Simulation summary

crystal, symmetry, system, method, remark, result
boron arsenide, F4̄3m, "antiphase boundary with (110) as its boundary plane, one fault every 32 Å, translated parallel to the plane from the ideal position, stretched 3% perpendicular to it at constant stress, mechanical work included", TASK on r2SCAN geometries, not checked against measurements, theoretical bandgap narrowing 0.096 eV; ΔE_v relative to the perfect crystal 0.021 eV; CBM shift relative to the perfect crystal -0.075 eV
amorphous 1:1:2 indium-gallium-zinc oxide, -, "Zn atom (bonded to 4 O; 2.46 Å from the defect) at an O vacancy holding one H (charge +1; as H on metal; the missing O was bonded to 2 In and 2 Zn; nearest metals Zn at 1.8 Å, In at 2.1 Å, In at 2.3 Å, Zn at 2.5 Å and In at 3.1 Å)", r2SCAN, such values missed their lab check; a learned potential made the glass, zinc-67 quadrupolar coupling C_Q 28.0 MHz; electric-field-gradient (EFG) asymmetry η 0.89
Se-doped wurtzite ZnO (8.33% anion substitution), -, "Zn₄₈O₄₄Se₄ supercell, cell relaxed to zero stress, no domain walls", HSE06, not checked against measurements, elastic stiffness constant C11 192 GPa; elastic stiffness constant C12 107 GPa; elastic stiffness constant C13 95 GPa; elastic stiffness constant C33 211 GPa; elastic stiffness constant C44 40 GPa
substitutional H at the O site in an amorphous HfO₂ stack between TaN(001) electrodes with 4.8 extra O/nm², -, "N = 8.0×10¹³ cm⁻², 1.9 Å from the electrode's outermost plane at interface 1, site with 2 Hf and 1 Ta bonds", r2SCAN, one site in one model; the defect moves or rebonds away from this site, "Bader electron transfer from the defect to the electrode 0.63; length of the shortest bond formed by the H atom, with Ta 1.88 Å; net atomic charge of H from Bader analysis -0.53 e"
a-TiO₂ slab with 4.1 surface OH per nm², -, "reaction MoCl5 → MoCl4* + Cl* at a full inhibitor layer of acetic acid (bound by AcOH + OH* → C2H3O2* + H2O; 4.1 per nm²), less one molecule per cell,, simulation cell cross-section 1.46 nm²", rev-vdW-DF2//r2SCAN+rVV10, not checked against measurements; one patch of a glass that a learned potential made, "energy of the transition state with respect to the separated reactants -0.30 eV; activation energy from the adsorbed state 0.73 eV; TS energy on the inhibited surface relative to that on the uninhibited surface, each at its best site 0.80 eV; reaction energy with the products still adsorbed, referenced to the separated reactants -0.61 eV"
amorphous SiO₂ surface with OH at an areal density of 4.1 nm⁻², -, "surface O atom (bonded to Si, and to Sn of the adsorbate; 0.2 Å below the adsorbate-free surface's top heavy atom; one of 2 alike) beside the adsorbed product of the step O-H* + O-Sn(NMe2)3* → (O)2Sn(NMe2)2* + HNMe2 (earlier: Sn(NMe2)4 binds at O-H and loses NMe2 as HNMe2), at a coverage of 0.69/nm²", r2SCAN ΔSCF on r2SCAN+rVV10 geometries, "its lab check passed, but had no case like this; one small patch, and a learned potential made the glass; the surface is metastable, as it has a lower form; the product may have lower forms", O 1s core-electron binding energy (CEBE) from the adsorbate-free substrate's vacuum level on a scale anchored to one measured line 537.44 eV; XPS chemical shift of O 1s from the substrate component -0.77 eV; initial-state O 1s chemical shift referenced to the substrate signal -0.24 eV; final-state component of the O 1s CLS (referenced to the substrate line) -0.53 eV
Lu₂Pt, Pnma, "DFT-r2SCAN optimised structure, b_0 < a_0 < c_0", LAK, -, "product of bulk resistivity and electron mean free path for current along a, with constant mean free path 42.1 ×10⁻¹⁶ Ω m²; (ρ₀λ)_b, constant mean free path 16.1 ×10⁻¹⁶ Ω m²; ρλ along the c axis at constant λ 22.3 ×10⁻¹⁶ Ω m²; product of bulk resistivity and electron mean free path ρ_0λ (constant λ, conductivity averaged over directions) 23.0 ×10⁻¹⁶ Ω m²"
aqueous half-reaction [Cu(OH)3(H2O)] + H2O + e⁻ ⇌ [Cu(OH)3(H2O)2]⁻, -, -, PBE0-D3(BJ)/SMD//B3LYP-D4 with 12 explicit outer waters, the method's mean absolute error on like measurements is 0.19 V, E⁰ vs. standard hydrogen electrode 1.67 V
"initially bare AlN(10-10), after adsorbing 9.7 HCl per nm²", -, 0.93 nm² cell, r2SCAN+rVV10, "a rebuilt layer, which a real surface needn't reach", "E_vac(modified) − E_vac(unmodified), each relative to the potential deep in the slab 2.65 eV"
Ru(0001) with a quarter monolayer of atomic oxygen adsorbed at hcp hollows in a (2×2) arrangement, -, "intact adsorbed HCOOH, at a coverage of 0.99/nm²", r2SCAN on r2SCAN+rVV10 geometries, -, Φ (with adsorbate) 4.65 eV
aqueous-phase [Sb(OH)₂(H₂O)₂]+, -, "singlet, see-saw structure", ωB97M-V/SMD//B3LYP-D4 with no outer waters, -, lowest Sb–OH WBI 0.74; largest Sb–hydroxide Wiberg bond order 0.75; lowest Sb–OH2 Wiberg bond index 0.27; max. WBI(Sb–OH2) 0.30
"2H-WTe₂ (monolayer, free-standing), defect: V_Te", -, -, dielectric-dependent range-separated hybrid r2SCAN, such values missed their lab check, (2+/0) CTL above the VBM -0.24 eV; (2+/0) CTL below the CBM 2.14 eV; charge-state transition energy E(+2/0) on the absolute vacuum scale -5.44 eV; (0/1-) CTL above the VBM 1.52 eV; (0/1-) CTL below the CBM 0.38 eV; charge-state transition energy E(0/-1) on the absolute vacuum scale -3.68 eV
the gas-phase dissociative electron attachment e⁻ + SeCl(NH2) → Se(NH2) + Cl⁻, -, -, ωB97M-V//ωB97X-D3(BJ), not checked against measurements, thermodynamic energy threshold E_thr at 0 K -1.03 eV
zinc-blende SiGe, F-43m, "P on Si's site next to interstitial H, an ordered alloy, charge +1, spin 1/2, about C3v symmetry, nucleus: Ge with 4 Si at 2.39 to 2.40 Å, 8.27 Å from the atom with the most spin, mean of 3 alike", PBEsol on HSE06 geometries, this charge is never the stable one, net unpaired spin inside the atomic Voronoi polyhedron 0.007 electrons
amorphous InGaZnO4, -, "O atom (bonded to 2 In and 2 Ga; 3.04 Å from the defect) at an O vacancy holding one H (charge +1; as H on metal; the missing O was bonded to 2 In, 1 Ga and 1 Zn; nearest metals Ga at 2.0 Å, In at 2.3 Å, Zn at 2.3 Å, In at 2.4 Å and Zn at 3.3 Å)", HSE06 on r2SCAN geometries, such values missed their lab check; a learned potential made the glass, ¹⁷O quadrupolar coupling constant C_Q -2.71 MHz
Sr₂TiO₄ in the Ruddlesden-Popper structure with 2 substitutional Sn on the Ti sublattice per 4-formula-unit cell, -, "stress-free P21/c cell, most stable atomic arrangement found", PBEsol, not checked against measurements, "ω_min of the optical phonons at Γ (28-atom cell, nonanalytic term excluded) 65 cm⁻¹; highest zone-centre optical phonon frequency in the 28-atom cell without LO-TO splitting 784 cm⁻¹"
the reaction RhCl(CO)2* + Al* → Rh(CO)2* + AlCl* on Rh(211), -, -, optB88-vdW//rev-vdW-DF2, this method puts whole depositions too far uphill, reaction energy at infinite separation of the adsorbed species -0.50 eV
interstitial Li in amorphous CaMgSi₂O₆, -, "charge state +1, E_F at midgap, averaged over the lowest-energy site of each cell", DD-PBE0 on r2SCAN geometries, not checked against measurements; a learned potential made the glass, solution energy relative to a free Li atom -4.08 eV
bare Cu(111) surface, -, "surface Cu atom (bonded to 9 Cu, and to C of the adsorbate; 0.1 Å above the adsorbate-free surface's top heavy atom; one of 3 alike) beside reacted Fe(CO)5 (split into C4FeO4 (on Cu) and CO (on Cu)), at a coverage of 1.14/nm²", RPBE ΔSCF on r2SCAN+rVV10 geometries, "its lab check passed, but had no case like this; other products may be lower", "Cu 2p3/2 BE (vs. E_F, one-point calibration to experiment) 933.01 eV; XPS chemical shift of Cu 2p3/2 from the substrate component 0.20 eV"
indium-vacancy–hydrogen complex near the interface of an amorphous Al₂O₃ film on amorphous In₃GaZn₂O₈, -, "within non-crystalline In₃GaZn₂O₈, 2.3 Å from interface no. 1", r2SCAN, one site in one model; not checked against measurements, "E_bind of H (isolated-atom reference, positive = stable against loss of the atom), same charge 0 with and without the atom 4.82 eV; binding energy of H relative to a free H atom (positive if bound), Fermi level at midgap of amorphous In₃GaZn₂O₈ 4.82 eV"
zinc blende Ga0.75Sc0.25N with Gd on 2.08% of the cation sites, -, "stress-free, one quasi-random Ga35Sc12GdN48 cell", r2SCAN+rVV10, not checked against measurements, energy relative to the wurtzite phase 58.7 meV per formula unit
gaseous Ir(EtCp)(CO)2, -, name: dicarbonyl(ethylcyclopentadienyl)iridium, PBE0-D3(BJ)//ωB97X-D3(BJ), not checked against measurements, VIE 7.43 eV; adiabatic ionization energy 7.21 eV; adiabatic electron affinity 0.20 eV; anion VDE 1.14 eV
gas-phase reaction Ti(tBu)4 → TiH(tBu)3 + Me2C=CH2, -, -, PBE0-D3(BJ), not checked against measurements, "single-step enthalpy barrier at 298 K 167.2 kJ/mol; ΔS^‡ for one step at 298 K, 1 bar 12 J/(mol K)"
gas-phase conversion of YCl₃ to Y(SiH₃)Cl₂ via silylation by SiH₄ with release of HCl, -, -, CCSD(T)//ωB97X-D3(BJ), not checked against measurements, Δ_rH(298 K) 228.2 kJ/mol
clean monoclinic HfO₂(1̄11) surface, -, "surface Hf atom (bonded to 6 O, and to Cl of the adsorbate; 0.9 Å below the adsorbate-free surface's top heavy atom; one of 2 alike) beside intact adsorbed SiCl4, at a coverage of 0.76/nm²", r2SCAN+rVV10, "at best metastable, as a reacted form is lower", smallest bonded Hf–O distance 2.04 Å; maximum bond distance r_max(Hf–O) 2.26 Å; Hf(surface)-Cl(adsorbate) bond distance 2.66 Å
adsorbed CH₂CH on the silicon-terminated (210) surface of TiSi (indexed with b < c < a), -, -, optB88-vdW//rev-vdW-DF2, the same calculation in rev-vdW-DF2 missed its lab check, formation energy with CH₄(g) and H₂(g) as reference states 1.67 eV
the aqueous oxidation of the Ge-H bond of GeH2(SiH3)-H (a cluster model of SiGe) by H2O2, -, "3 further explicit waters, etchant at 1 mol/L, one-step oxidation", LC-ωPBE-D3(BJ)/SMD//B3LYP-D4, "this method missed its lab check; B3LYP-D4 and ωB97M-V disagree, so the saddle may be misplaced; ωB97M-V's barriers for Ge and SiGe are far above those from measured etch rates", "overall free-energy barrier ΔG‡ (25 °C, largest climb from the reactants or any earlier minimum) 191.9 kJ/mol; log₁₀(k_TST/s⁻¹) per bond (25 °C, [etchant] = 1 M) -20.8"
silicon nitride(101̄1) slab, P6₃/m, "β-Si3N4-type structure, 15.9 Å slab, relaxed in the 1×1 cell, cut between atomic planes 0.26 Å apart, with N outermost on both sides, for the N atom 1.05 Å below the outermost atom", r2SCAN, may depend on the slab's thickness, z − z_bulk (z along the outward surface normal) -0.06 Å; lateral displacement relative to the bulk-terminated position 0.40 Å; partial charge from Bader analysis -2.21 e; minimum N-Si distance 1.651 Å
an isolated pair of neutral He and Kr atoms, -, "lowest electronic state found, classical scattering by the repulsive part of the potential, He striking Kr at rest, by laboratory energy", scalar-relativistic r2SCAN, this method missed its lab check on noble gases' repulsion below 80 eV, nuclear stopping cross section per target atom at a projectile energy of 105 eV 15.0 eV Å²; nuclear stopping cross section per target atom at a projectile energy of 314 eV 20.9 eV Å²; nuclear stopping cross section per target atom at a projectile energy of 1048 eV 25.2 eV Å²; nuclear stopping cross section per target atom at a projectile energy of 3143 eV 26.5 eV Å²
gaseous Sn(vinyl)3⁻, -, "singlet, anion of: trivinyltin", ωB97X-D3(BJ), -, tin–carbon distance (centre to ligand) 2.214 Å; C-Sn-C bond angle (min.) 92 deg; largest angle subtended at Sn by two C atoms 94 deg
amorphous 1:2:1 indium-gallium-zinc oxide, -, "O atom (bonded to 1 In and 2 Ga; to 2 In and 2 Ga without the defect; 2.34 Å from the defect) at interstitial H (charge -1; as a hydroxyl; nearest metals Ga at 2.3 Å, Zn at 2.3 Å, In at 2.6 Å, Ga at 2.8 Å and Ga at 3.0 Å)", HSE06 on r2SCAN geometries, "such values missed their lab check; a learned potential made the glass; it may ionize in a larger cell; metals trap two of the electrons, and in HSE06 such forms are almost never as stable as charge +1", ¹⁷O quadrupolar coupling constant C_Q 5.25 MHz
isolated system of one neutral nitrogen atom and one neutral chromium atom, -, "lowest-energy state found, with respect to the isolated atoms", scalar-relativistic r2SCAN, not checked against measurements, energy relative to the separated atoms at R = 1.4 Å -3.049 eV